Calculated properties

r²SCAN+D3(BJ)-ATM predicts that a (10-10)-oriented surface of Ca-Pd-In-Sn compound Ca<sub>3</sub>PdIn<sub>3</sub>Sn<sub>2</sub> (space group P-62m) (13.1 Å film) (remark: doubtful) has a D(E) averaged from about 0.2 eV below to about 0.2 eV above E<sub>F</sub> of 0.476 states/eV per atom.
r²SCAN gives a (11-20)-oriented surface of Ba-Pt-Al compound BaPtAl<sub>2</sub> (space group R3m) (8.7 Å film) (remark: doubtful) a D(E) averaged from about 0.2 eV below to about 0.2 eV above E<sub>F</sub> of 0.536 states/eV per atom.
r²SCAN+rVV10 gives a (100)-oriented surface of Lu-Au compound LuAu<sub>3</sub> (space group Pmmn) (4.9 Å film) a surface formation energy of 1.21 J/m2.
optB88-vdW predicts that a (100)-oriented surface of IrAgGe<sub>2</sub> (iridium silver germanide) (space group Pmn2<sub>1</sub>) (7.4 Å film) has a work function φ of 4.32 eV.